Q: What does PBEsol ΔSCF on HSE06 geometries give for a Hf atom (bonded to 6 O at 2.02 to 2.24 Å; 2.1 Å from the defect's centre; 4.0 Å into the monoclinic HfO2 from the interface) at an O vacancy (charge -1; spin moment 1 μB; 2.5 Å into the monoclinic HfO2 from the interface) in a stack of monoclinic HfO2(001) on amorphous SiO2 (remark: atoms' shifts narrowly missed their lab check; one small model of the interface; includes a move of the unpaired electrons, which photoemission may not show; the frozen core made Hf's shifts 21% too large in test molecules)?
A: The total minus initial-state Hf 4f binding-energy shift, both referenced to the average inside monoclinic HfO2 without the defect is -0.61 eV.